Simulation summary

[r²SCAN with half a core hole] amorphous InGaZnO4 of low density (5.24 g/cm³), O atom (neighbours Zn at 2.03 Å (which has 4 O), Ga at 2.13 Å (5 O), In at 2.23 Å (6 O), In at 2.29 Å (6 O)), defect-free, quenched sample 5, 1 eV broadening, energy scale calibrated to ZnO's measured peak (remark: such values missed their lab check; a learned potential made the glass): O K-edge onset energy (σ = 0.25 Mb) = 531.37 eV, center of gravity of the O K-edge absorption from 528 to 548 eV = 538.18 eV, energy of the 1st of 3 peaks in the oxygen K-edge X-ray absorption spectrum = 534.2 eV, photon energy of O K-edge absorption peak 2 of 3 = 537.6 eV, O K-edge XANES peak position (peak 3 of 3) = 539.1 eV
[LAK with a full core hole on r²SCAN geometries] amorphous In-Zn-O with In:Zn = 2:1, O atom (of a hydroxyl; neighbours Zn at 2.12 Å (which has 4 O), In at 2.13 Å (5 O), In at 2.25 Å (6 O); H at 1.023 Å; 1.02 Å from the defect) at interstitial H (charge +1; as a hydroxyl; nearest metals In at 2.6 Å, In at 2.7 Å, In at 2.7 Å, Zn at 2.8 Å and In at 2.9 Å), 1 eV broadening, energy scale calibrated to ZnO's measured peak (remark: such values missed their lab check; a learned potential made the glass; includes a lasting rearrangement of the glass): O K-edge onset energy (σ = 0.25 Mb) = 533.17 eV, center of gravity of the O K-edge absorption from 528 to 548 eV = 539.57 eV, energy of the 1st of 2 peaks in the oxygen K-edge X-ray absorption spectrum = 535.3 eV, photon energy of O K-edge absorption peak 2 of 2 = 539.4 eV
[r²SCAN with half a core hole] amorphous In-Ga-Zn oxide (In:Ga:Zn = 2:3:1), O atom (neighbours Ga at 1.81 Å (which has 4 O), Ga at 1.97 Å (6 O), In at 2.16 Å (6 O)), defect-free, quenched sample 4, 1 eV broadening, energy scale calibrated to ZnO's measured peak (remark: such values missed their lab check; a learned potential made the glass): O K-edge onset energy (σ = 0.25 Mb) = 532.15 eV, center of gravity of the O K-edge absorption from 528 to 548 eV = 539.04 eV, energy of the 1st of 2 peaks in the oxygen K-edge X-ray absorption spectrum = 535.0 eV, photon energy of O K-edge absorption peak 2 of 2 = 538.7 eV
[r²SCAN with a full core hole] amorphous In-Zn oxide (In:Zn = 1:5), O atom (neighbours Zn at 1.97 Å (which has 4 O), Zn at 2.01 Å (5 O), Zn at 2.01 Å (4 O), In at 2.21 Å (5 O)), defect-free, quenched sample 4, 1 eV broadening, energy scale calibrated to ZnO's measured peak (remark: such values missed their lab check; a learned potential made the glass): O K-edge onset energy (σ = 0.25 Mb) = 531.69 eV, center of gravity of the O K-edge absorption from 528 to 548 eV = 538.58 eV, energy of the 1st of 3 peaks in the oxygen K-edge X-ray absorption spectrum = 533.0 eV, photon energy of O K-edge absorption peak 2 of 3 = 535.0 eV, O K-edge XANES peak position (peak 3 of 3) = 538.4 eV
[LAK with a full core hole on r²SCAN geometries] amorphous Ga-Zn-O with Ga:Zn = 1:5, O atom (of a hydroxyl; neighbours Zn at 2.01 Å (which has 4 O), Zn at 2.06 Å (4 O), Zn at 2.10 Å (4 O); H at 0.968 Å; 0.97 Å from the defect) at interstitial H (charge +1; as a hydroxyl; nearest metals Zn at 2.6 Å, Zn at 2.6 Å, Zn at 2.7 Å, Zn at 3.1 Å and Ga at 3.4 Å), 1 eV broadening, energy scale calibrated to ZnO's measured peak (remark: such values missed their lab check; a learned potential made the glass; includes a lasting rearrangement of the glass): O K-edge onset energy (σ = 0.25 Mb) = 533.45 eV, center of gravity of the O K-edge absorption from 528 to 548 eV = 539.46 eV, energy of the 1st of 3 peaks in the oxygen K-edge X-ray absorption spectrum = 535.3 eV, photon energy of O K-edge absorption peak 2 of 3 = 539.0 eV, O K-edge XANES peak position (peak 3 of 3) = 544.5 eV
[LAK with a full core hole on r²SCAN geometries] amorphous Ga-Zn oxide (Ga:Zn = 5:1), O atom (neighbours Ga at 1.81 Å (which has 4 O), Zn at 1.88 Å (3 O), Zn at 1.96 Å (4 O)), defect-free, quenched sample 6, 1 eV broadening, energy scale calibrated to ZnO's measured peak (remark: such values missed their lab check; a learned potential made the glass): O K-edge onset energy (σ = 0.25 Mb) = 532.26 eV, center of gravity of the O K-edge absorption from 528 to 548 eV = 538.80 eV, energy of the 1st of 4 peaks in the oxygen K-edge X-ray absorption spectrum = 534.2 eV, photon energy of O K-edge absorption peak 2 of 4 = 536.1 eV, O K-edge XANES peak position (peak 3 of 4) = 540.7 eV, position of the 4th of 4 absorption peaks at the O K edge = 546.2 eV
[r²SCAN with half a core hole] amorphous In-Ga-O with In:Ga = 1:2, O atom (neighbours Ga at 1.83 Å (which has 4 O), Ga at 1.85 Å (4 O), In at 2.09 Å (6 O); 3.5 Å from the defect) at an O vacancy (charge +2; the missing O was bonded to 1 In and 2 Ga; nearest metals In at 2.4 Å, Ga at 2.5 Å, Ga at 2.6 Å, Ga at 2.8 Å and Ga at 3.2 Å), 1 eV broadening, energy scale calibrated to ZnO's measured peak (remark: such values missed their lab check; a learned potential made the glass; includes a lasting rearrangement of the glass): O K-edge onset energy (σ = 0.25 Mb) = 532.74 eV, center of gravity of the O K-edge absorption from 528 to 548 eV = 539.35 eV, energy of the 1st of 3 peaks in the oxygen K-edge X-ray absorption spectrum = 535.3 eV, photon energy of O K-edge absorption peak 2 of 3 = 538.9 eV, O K-edge XANES peak position (peak 3 of 3) = 544.4 eV
[LAK with a full core hole on r²SCAN geometries] a-InGaZnO (In:Ga:Zn = 3:1:2), O atom (neighbours Ga at 1.95 Å (which has 5 O), Zn at 1.97 Å (4 O), In at 2.17 Å (6 O), In at 2.43 Å (6 O)), defect-free, quenched sample 2, 1 eV broadening, energy scale calibrated to ZnO's measured peak (remark: such values missed their lab check; a learned potential made the glass): O K-edge onset energy (σ = 0.25 Mb) = 532.05 eV, center of gravity of the O K-edge absorption from 528 to 548 eV = 538.24 eV, energy of the 1st of 5 peaks in the oxygen K-edge X-ray absorption spectrum = 533.2 eV, photon energy of O K-edge absorption peak 2 of 5 = 534.7 eV, O K-edge XANES peak position (peak 3 of 5) = 536.9 eV, position of the 4th of 5 absorption peaks at the O K edge = 540.0 eV
[r²SCAN with a full core hole] amorphous Ga-Zn oxide (Ga:Zn = 2:1), mean spectrum of 8 random O atoms, defect-free, quenched sample 3, 1 eV broadening, energy scale calibrated to ZnO's measured peak (remark: such values missed their lab check; a learned potential made the glass): O K-edge onset energy (σ = 0.25 Mb) = 532.64 eV, center of gravity of the O K-edge absorption from 528 to 548 eV = 538.80 eV, energy of the sole O K-edge XANES peak = 534.9 eV